DFT results

r2SCAN meta-GGA run on CaCoHf2N4 in Cmcm finished: nearest neighbours (Co–N) = 1.92 Å, nearest neighbours (Hf–N) = 2.11 Å, nearest neighbours (Ca–N) = 2.43 Å
r2SCAN meta-GGA run on Rb2Ni2CoS4 in Fmmm finished: nearest neighbours (Co–S) = 2.20 Å, nearest neighbours (Ni–S) = 2.21 Å, nearest neighbours (Rb–S) = 3.37 Å
r2SCAN+rVV10 run on Cs2PdCrS4 in Fddd finished: nearest neighbours (Cr–S) = 2.13 Å, nearest neighbours (Pd–S) = 2.37 Å, nearest neighbours (Cs–S) = 3.40 Å
r2SCAN+rVV10 run on Na2Cd2Se2S in C2/m finished: nearest neighbours (Cd–S) = 2.49 Å, nearest neighbours (Cd–Se) = 2.69 Å, nearest neighbours (Na–S) = 2.83 Å
r2SCAN meta-GGA run on Mg2Hf3Ag2 in Cmmm finished: nearest neighbours (Mg–Ag) = 2.84 Å, nearest neighbours (Hf–Ag) = 2.96 Å, nearest neighbours (Hf–Hf) = 3.10 Å
r2SCAN+rVV10 run on MnTa2Se2S4 in Cc finished: nearest neighbours (Mn–Se) = 2.44 Å, nearest neighbours (Ta–S) = 2.47 Å
r2SCAN+U run on MnFe(PO4)2 in P2_1/m finished: nearest neighbours (P–O) = 1.51 Å, nearest neighbours (Mn–O) = 1.85 Å, nearest neighbours (Fe–O) = 1.94 Å
r2SCAN meta-GGA run on Sc3CS2 in C2/m finished: nearest neighbours (Sc–C) = 2.34 Å, nearest neighbours (Sc–S) = 2.52 Å
r2SCAN+rVV10 run on K2CeSnSe4 in P2/m finished: nearest neighbours (Ce–Se) = 2.84 Å, nearest neighbours (Sn–Se) = 2.97 Å, nearest neighbours (K–Se) = 3.25 Å
r2SCAN+U run on CrP4O12 in P2_1 finished: nearest neighbours (P–O) = 1.45 Å, nearest neighbours (Cr–O) = 1.85 Å
r2SCAN meta-GGA run on YNi2Al2 in P4/nmm finished: nearest neighbours (Ni–Al) = 2.36 Å, nearest neighbours (Y–Ni) = 3.11 Å
r2SCAN meta-GGA run on NaPb2ScO6 in R3 finished: nearest neighbours (Sc–O) = 2.09 Å, nearest neighbours (Pb–O) = 2.13 Å, nearest neighbours (Na–O) = 2.28 Å
r2SCAN+rVV10 run on Cs3Rh2Br9 in P63/mmc finished: nearest neighbours (Rh–Br) = 2.46 Å, nearest neighbours (Cs–Br) = 3.69 Å
r2SCAN meta-GGA run on VFe4Ir15 in P4/mmm finished: nearest neighbours (Fe–Ir) = 2.67 Å, nearest neighbours (Ir–Ir) = 2.67 Å, nearest neighbours (V–Ir) = 2.67 Å
r2SCAN meta-GGA run on Sc2CrB6 in Pbam finished: nearest neighbours (B–B) = 1.71 Å, nearest neighbours (Cr–B) = 2.24 Å, nearest neighbours (Sc–B) = 2.45 Å
r2SCAN meta-GGA run on PdAsTe in P213 finished: nearest neighbours (Pd–As) = 2.57 Å, nearest neighbours (As–Te) = 2.66 Å
r2SCAN+U run on Ba4Mn3O7(BO3) in Amm2 finished: nearest neighbours (B–O) = 1.37 Å, nearest neighbours (Mn–O) = 1.94 Å, nearest neighbours (Ba–O) = 2.73 Å
r2SCAN+U run on CuFe2H2As2O10 in P-1 finished: nearest neighbours (H–O) = 0.99 Å, nearest neighbours (As–O) = 1.66 Å, nearest neighbours (Cu–O) = 1.89 Å, nearest neighbours (Fe–O) = 1.91 Å
r2SCAN+rVV10 run on RbCaYBr6 in P-31c finished: nearest neighbours (Y–Br) = 2.80 Å, nearest neighbours (Ca–Br) = 2.88 Å, nearest neighbours (Rb–Br) = 3.37 Å
r2SCAN meta-GGA run on ordered Sr0.25Ca0.75Sn3 in P4/mmm finished: nearest neighbours (Ca–Sn) = 3.34 Å, nearest neighbours (Sn–Sn) = 3.35 Å, nearest neighbours (Sr–Sn) = 3.37 Å
r2SCAN meta-GGA run on Sc2Pt2Si3 in Cmcm finished: nearest neighbours (Si–Si) = 2.28 Å, nearest neighbours (Pt–Si) = 2.36 Å, nearest neighbours (Sc–Si) = 2.79 Å
r2SCAN meta-GGA run on Sc6GeSe3S2 in C2/m finished: nearest neighbours (Sc–S) = 2.62 Å, nearest neighbours (Sc–Ge) = 2.63 Å, nearest neighbours (Sc–Se) = 2.77 Å
r2SCAN meta-GGA run on K2Mg3F8 in C2/m finished: nearest neighbours (Mg–F) = 1.97 Å, nearest neighbours (K–F) = 2.55 Å
r2SCAN+rVV10 run on C8H4F4O in P2_1/c finished: nearest neighbours (C–H) = 1.08 Å, nearest neighbours (C–O) = 1.21 Å, nearest neighbours (C–F) = 1.33 Å, nearest neighbours (C–C) = 1.38 Å
r2SCAN meta-GGA run on VAuZn in Cmcm finished: nearest neighbours (Au–Zn) = 2.68 Å, nearest neighbours (V–V) = 2.69 Å
r2SCAN meta-GGA run on Zr2Fe2Ga in P4/mbm finished: nearest neighbours (Fe–Fe) = 2.24 Å, nearest neighbours (Zr–Fe) = 2.66 Å, nearest neighbours (Fe–Ga) = 2.79 Å
r2SCAN+U run on Ag2UBr6 in R-3 finished: nearest neighbours (U–Br) = 2.80 Å, nearest neighbours (Ag–Br) = 2.81 Å
r2SCAN meta-GGA run on La8RhZn2 in C2/m finished: nearest neighbours (La–Rh) = 2.98 Å, nearest neighbours (La–Zn) = 3.03 Å
r2SCAN+rVV10 run on C2H2Cu3I2N3 in P2/c finished: nearest neighbours (C–H) = 1.08 Å, nearest neighbours (C–N) = 1.32 Å, nearest neighbours (Cu–N) = 1.84 Å, nearest neighbours (Cu–Cu) = 2.57 Å, nearest neighbours (Cu–I) = 2.59 Å
r2SCAN meta-GGA run on CaPtZn2Ga in Imm2 finished: nearest neighbours (Zn–Ga) = 2.49 Å, nearest neighbours (Pt–Ga) = 2.50 Å, nearest neighbours (Zn–Zn) = 2.51 Å, nearest neighbours (Ca–Zn) = 3.16 Å
r2SCAN+rVV10 run on Tl3UBr2Cl6 in C2/m finished: nearest neighbours (U–Cl) = 2.52 Å, nearest neighbours (Tl–Br) = 3.17 Å
r2SCAN meta-GGA run on Ti4InGe7 in I-4m2 finished: nearest neighbours (Ge–Ge) = 2.58 Å, nearest neighbours (In–Ge) = 2.63 Å, nearest neighbours (Ti–Ge) = 2.67 Å